Calculated properties

With r²SCAN+D3(BJ), we obtain for HfSnSe2Te2 (space group P-3m1) (-2.4% uniaxial strain along [0001]) an average transverse strain of 0.290 %. Calculations on V2Se5 (space group P21/m) with HSE06+D3(BJ) yield a formation energy of -0.5 eV per atom. With PBEsol, we obtain for GaPd2Y (space group Fm-3m) (remark: without LO-TO splitting) a highest phonon wavenumber at q = 0 (without LO–TO splitting) of 189 cm⁻¹. With OFR2, we obtain for Zr2AlN (space group R-3m) a formation energy of -1.2 eV per atom.